First-principles data

Compound  System  Theory  Remark  Thermochemical onset at 0 K [eV]
gas-phase ion-pair dissociation e⁻ + GaF₃(CO) → GaF₂(CO)⁺ + F⁻ + e⁻  -  CCSD(T)//ωB97X-D3(BJ)  not checked against measurements  10.28
gas-phase dissociative electron attachment e⁻ + Ru(iPrCp) → Ru + iPrCp⁻  -  B2GP-PLYP-D3(BJ)//ωB97X-D3(BJ)  not checked against measurements; an atom's spin-orbit lowering may be too small  1.70
electron-attachment-induced fragmentation of vapor-phase GeF₃Br into GeF₂Br⁻ and neutral F  -  r²SCAN-D4//ωB97X-D3(BJ)  not checked against measurements  1.39
electron-attachment-induced fragmentation of vapor-phase SnH₃F into SnH₂F⁻ and neutral H  -  CCSD(T)//ωB97X-D3(BJ)  not checked against measurements  0.83
YCl⁺ + O + 2e⁻ channel in electron ionization of gaseous YOCl  -  CCSD(T)//ωB97X-D3(BJ)  not checked against measurements  13.15
the gas-phase dissociative electron attachment e⁻ + SnCl2I → SnClI⁻ + Cl  -  CCSD(T)//ωB97X-D3(BJ)  not checked against measurements  0.17
capture of a free electron by vapor-phase Ru(C₄H₆)(CO)₂ with dissociation to Ru(C₄H₆)(CO)⁻ + CO  ligand: butadiene  PBE0-D3(BJ)//ωB97X-D3(BJ)  not checked against measurements  1.06
the gas-phase dissociative electron attachment e⁻ + TaMeCl3 → TaMeCl2 + Cl⁻  -  r²SCAN-D4//ωB97X-D3(BJ)  not checked against measurements; a ground state's spin is unsure  1.14
appearance of Br⁺ from gaseous GeOBr₂ under electron impact (co-products: GeOBr + 2 e⁻)  -  ωB97M-V//ωB97X-D3(BJ)  not checked against measurements  14.31
gas-phase ion-pair formation e⁻ + GaMe(iPr) → Ga(iPr)⁺ + CH3⁻ + e⁻  -  CCSD(T)//ωB97X-D3(BJ)  not checked against measurements  8.53
gas-phase dissociative electron attachment e⁻ + Al(tBu) → Al + tBu⁻  -  r²SCAN-D4//ωB97X-D3(BJ)  not checked against measurements  2.37
gas-phase dissociative electron attachment e⁻ + SnH3(OiPr) → SnH2(OiPr) + H⁻  -  CCSD(T)//ωB97X-D3(BJ)  not checked against measurements  2.43
the gas-phase ion-pair formation e⁻ + MoOBr4 → MoBr4⁺ + O⁻ + e⁻  -  PBE0-D3(BJ)//ωB97X-D3(BJ)  not checked against measurements  11.41
electron-attachment-induced fragmentation of vapor-phase IrH₃ into IrH₂⁻ and neutral H  -  PBE0-D3(BJ)//ωB97X-D3(BJ)  not checked against measurements; a ground state's spin is unsure  2.25
gas-phase dissociative electron attachment e⁻ + V(NMe2) → V⁻ + NMe2  -  B2GP-PLYP-D3(BJ)//ωB97X-D3(BJ)  not checked against measurements  2.48
NH₂⁺ + GeH₂ + 2e⁻ fragmentation channel of gas-phase GeH₂(NH₂) under electron impact  -  ωB97M-V//ωB97X-D3(BJ)  not checked against measurements  13.59
gas-phase dissociative electron attachment e⁻ + ZnEt(OSiMe3) → Zn(OSiMe3)⁻ + C2H5  -  B2GP-PLYP-D3(BJ)//ωB97X-D3(BJ)  not checked against measurements  1.05
the gas-phase dissociative electron attachment e⁻ + SiOF(OH) → SiO(OH)⁻ + F  -  ωB97M-V//ωB97X-D3(BJ)  not checked against measurements  3.69
the gas-phase dissociative ionization e⁻ + SiMe3(OEt) → SiMe3 + OEt⁺ (rearranged) + 2 e⁻  -  ωB97M-V//ωB97X-D3(BJ)  not checked against measurements  11.34
CO⁺ + MoBr₂(CO)₃ + 2e⁻ fragmentation channel of gas-phase MoBr₂(CO)₄ under electron impact  -  r²SCAN-D4//ωB97X-D3(BJ)  not checked against measurements; a ground state's spin is unsure  14.91
gas-phase dissociative ionization e⁻ + SeMe(NHMe) → SeMe + NHMe⁺ (rearranged) + 2 e⁻  -  PBE0-D3(BJ)//ωB97X-D3(BJ)  not checked against measurements  8.25
SiFCl⁺ + F + 2e⁻ channel in electron ionization of gaseous SiF₂Cl  -  r²SCAN-D4//ωB97X-D3(BJ)  not checked against measurements  14.67
gas-phase dissociative electron attachment e⁻ + AlH2(OEt) → AlH(OEt)⁻ + H  -  PBE0-D3(BJ)//ωB97X-D3(BJ)  not checked against measurements  2.30
gas-phase ion-pair formation e⁻ + SnH3Et → SnH2Et⁺ + H⁻ + e⁻  -  PBE0-D3(BJ)//ωB97X-D3(BJ)  not checked against measurements  9.51
the gas-phase ion-pair formation e⁻ + PH(SiH3) → P(SiH3)⁺ (rearranged) + H⁻ + e⁻  -  B2GP-PLYP-D3(BJ)//ωB97X-D3(BJ)  not checked against measurements  10.64
gas-phase dissociative ionization e⁻ + SnCl2(SMe2) → SnCl2 + Me2S⁺ + 2 e⁻  -  B2GP-PLYP-D3(BJ)//ωB97X-D3(BJ)  not checked against measurements  9.44
gas-phase dissociative ionization e⁻ + Mo(NtBu)2H → Mo(NtBu)2 + H⁺ + 2 e⁻  -  r²SCAN-D4//ωB97X-D3(BJ)  not checked against measurements; a ground state's spin is unsure  16.69
gas-phase dissociative ionization e⁻ + Rh(acac)(C4H6) → Rh(C4H6)⁺ + acac + 2 e⁻  acac: acetylacetonato, ligand: butadiene  PBE0-D3(BJ)//ωB97X-D3(BJ)  not checked against measurements  10.48
the gas-phase dissociative electron attachment e⁻ + SiMe2(tBu) → SiMe2 + tBu⁻  -  ωB97M-V//ωB97X-D3(BJ)  not checked against measurements  2.29
gas-phase dissociative electron attachment e⁻ + WEtCl5 → WCl5 + C2H5⁻  -  ωB97M-V//ωB97X-D3(BJ)  not checked against measurements  1.03
electron-attachment-induced fragmentation of vapor-phase MnOF into MnO⁻ and neutral F  -  PBE0-D3(BJ)//ωB97X-D3(BJ)  not checked against measurements  3.55
gas-phase dissociative electron attachment e⁻ + Zr(NEtMe)3 → Zr(NEtMe)2 + NEtMe⁻  -  r²SCAN-D4//ωB97X-D3(BJ)  not checked against measurements; a ground state's spin is unsure  3.15